{"formula": "ThTi2O6", "sg": "C2/c", "xc": "Boltzmann equation in r²SCAN", "r2SCAN BTE coherent share of κ_lat at 300 K [%]": 14.06, "max-to-min anisotropy ratio of the phonon thermal conductivity at 300 K from r²SCAN BTE calculations": 1.76, "lowest directional κ_L at 300 K (r2SCAN) [W/mK]": 3.18, "r2SCAN BTE mode-averaged phonon linewidth normalized by frequency at 300 K [%]": 3.03, "r2SCAN BTE lattice thermal conductivity at 300 K, averaged over x, y and z [W/mK]": 4.24}
{"formula": "BeP4Si2Zn", "sg": "I-4", "xc": "Boltzmann equation in r²SCAN", "r2SCAN BTE coherent share of κ_lat at 300 K [%]": 0.17, "max-to-min anisotropy ratio of the phonon thermal conductivity at 300 K from r²SCAN BTE calculations": 1.08, "lattice thermal conductivity along the least conductive direction at 300 K (BTE, r2SCAN) [W/mK]": 37.65, "r2SCAN BTE mode-averaged phonon linewidth normalized by frequency at 300 K [%]": 0.37, "r2SCAN BTE lattice thermal conductivity at 300 K, averaged over x, y and z [W/mK]": 39.59}
{"formula": "CuTe2Y", "sg": "P2/m", "xc": "Boltzmann equation in r²SCAN+rVV10", "r2SCAN BTE coherent share of κ_lat at 300 K [%]": 7.40, "max-to-min anisotropy ratio of the phonon thermal conductivity at 300 K from r²SCAN BTE calculations": 1.98, "lattice thermal conductivity along the least conductive direction at 300 K (BTE, r2SCAN) [W/mK]": 1.52, "r2SCAN BTE mode-averaged phonon linewidth normalized by frequency at 300 K [%]": 3.08, "r2SCAN BTE lattice thermal conductivity at 300 K, averaged over x, y and z [W/mK]": 2.22}
{"formula": "LiNbO3-type zinc tin trioxide", "sg": "R3c", "xc": "Boltzmann equation in r²SCAN", "r2SCAN BTE coherent share of κ_lat at 300 K [%]": 5.09, "max-to-min anisotropy ratio of the phonon thermal conductivity at 300 K from r²SCAN BTE calculations": 1.14, "lattice thermal conductivity along the least conductive direction at 300 K (BTE, r2SCAN) [W/mK]": 7.70, "r2SCAN BTE mode-averaged phonon linewidth normalized by frequency at 300 K [%]": 2.31, "lattice thermal conductivity (κ_xx + κ_yy + κ_zz)/3 at 300 K in r2SCAN [W/mK]": 8.06}